{"compound": "Sc3InGaN5", "space_group": "Imm2", "method": "r2SCAN+rVV10", "enthalpy of formation [eV per atom]": -1.36}
{"compound": "CeRuAsO", "space_group": "P4/nmm", "method": "MS-B86bl", "remark": "doubtful: it includes the strain energy of another functional's geometry", "enthalpy of formation [eV per atom]": -1.84}
{"compound": "PdCu2Au2", "space_group": "C2/m", "method": "PBEsol", "enthalpy of formation [eV per atom]": -0.07}
{"compound": "KRbCd2Ir2Cl12", "space_group": "C2", "method": "HSE06", "enthalpy of formation [eV per atom]": -1.19}
{"compound": "Al3As2Sb", "space_group": "Pmn21", "method": "r2SCAN+rVV10", "remark": "doubtful: it includes the strain energy of another functional's geometry", "enthalpy of formation [eV per atom]": -0.45}
{"compound": "NaTiAlTaO6", "space_group": "R3", "method": "N12", "enthalpy of formation [eV per atom]": -2.61}
{"compound": "In2ScAgPd2", "space_group": "I4mm", "method": "r2SCAN", "enthalpy of formation [eV per atom]": -0.53}
{"compound": "V5Mn6Ge", "space_group": "Cmmm", "method": "PBEsol", "enthalpy of formation [eV per atom]": -0.34}